crystal & space group & system & method & remark & O 1s core-level shift relative to the same site in the perfect crystal [eV] & O 1s BE shift referenced to the mean over O sites in the pristine host [eV] \\
\hline
Ga1 In1 O4 Zn1 & P2/m & hydrogen interstitial next to a magnesium atom occupying a zinc lattice site, Ga and Zn ordered in rows, charge +1, atom: O with 1 H at 0.97 Å, 1 Ga at 1.95 Å, 1 Mg at 2.02 Å and 1 Zn at 2.10 Å, 1.0 Å from the defect & PBEsol ΔSCF on r2SCAN geometries & such values missed their lab check & 2.17 & 2.26 \\